Calculated properties

Crystal	System	Theory	Remark	Adsorption energy (negative if bound) [eV]
HF/a-SiO$_{2}$ (4.1 F nm⁻²)	molecular adsorbate, areal density 0.69 nm⁻²	CCSD(T)-corrected RPA+rSE//r²SCAN+rVV10	not checked against measurements; one small patch, and a learned potential made the glass; the surface is metastable, as it has a lower form	-0.29